DFT results

We ran r²SCAN on orthorhombic NiRu<sub>5</sub>W<sub>2</sub> (space group Amm2) (-2% (001) biaxial strain) and found that its longest distance from Ni to its first shell of neighbours is 2.736 Å and its strain normal to the (001) plane is 1.640 %.
We ran r²SCAN on orthorhombic Al<sub>6</sub>CuNiIr<sub>2</sub> (space group Amm2) (at p = 5 GPa) and found that its longest distance from Ni to its first shell of neighbours is 3.086 Å and its change in volume is -2.698 %.